| formula | symmetry | method | remark | ΔE relative to P6222 [meV/atom] |
|---|---|---|---|---|
| rutile germania | - | DFT-r2SCAN | doubtful: it includes the strain energy of another functional's geometry | -194.8 |
| rutile stannic oxide | - | DFT-r2SCAN | - | -508.5 |
| Mg2Ni | Fm-3m | TPSS | doubtful: it includes the strain energy of another functional's geometry | 264.3 |
| quartz (silicon dioxide) | P3_221 | MACE-MPA-0 (machine-learned potential) | - | -3.31 |
| lutetium orthophosphate | P6_422 | DFT-PBEsol | - | 0.00 |
| fluorite CdF2 | Fm-3m | DFT (LDA) | doubtful: it includes the strain energy of another functional's geometry | -394.5 |
| molybdenum disilicide | Fm-3m | PET-OMAD-S (machine-learned potential) | - | 794.0 |
| rutile TiO2 | P42/mnm | GFN1-xTB (tight binding) | - | -118.0 |
| tetragonal tungsten disilicide | - | TPSS | doubtful: it includes the strain energy of another functional's geometry | -64.00 |